Computed values

[MACE-MPA-0+D3(BJ) (machine-learned potential)] Zn2SbI (P3m1): lowest ω_opt(Γ) (< 0 if imaginary) = 26.20 1/cm
[Tersoff (force field)] ordered Si0.375Ge0.625 (Pmm2), +1.5% (100) biaxial strain: lowest ω_opt(Γ) (< 0 if imaginary) = 116.5 1/cm
[PBE] YAgOS (I-4m2), at 4 GPa: lowest ω_opt(Γ) (< 0 if imaginary) = -240.4 1/cm
[PET-OMat-S (machine-learned potential)] Y2Li2MgSn (P-6m2): lowest ω_opt(Γ) (< 0 if imaginary) = 65.24 1/cm
[r²SCAN+rVV10] boron nitride (P6_3/mmc), +1% (0001) biaxial strain: lowest ω_opt(Γ) (< 0 if imaginary) = 30.67 1/cm
[PET-OMat-S (machine-learned potential)] MnCoPtNi5 (Immm): lowest ω_opt(Γ) (< 0 if imaginary) = 87.53 1/cm
[SevenNet-0 (machine-learned potential)] Cd3In2SiO8 (Cm): lowest ω_opt(Γ) (< 0 if imaginary) = -316.1 1/cm
[r2SCAN] fluorite-type stannic oxide (Fm-3m): lowest ω_opt(Γ) (< 0 if imaginary) = 319.8 1/cm
[rigid-ion Morse (force field)] Ba2SrZr3O9 (P4/mmm): lowest ω_opt(Γ) (< 0 if imaginary) = 69.80 1/cm
[PBE] SrClI (F-43m): lowest ω_opt(Γ) (< 0 if imaginary) = 89.47 1/cm
[PBE+D4] dicopper oxide (Pn-3m): lowest ω_opt(Γ) (< 0 if imaginary) = 65.72 1/cm
[PBEsol] Sr6SiN2S (P4/mmm): lowest ω_opt(Γ) (< 0 if imaginary) = -76.84 1/cm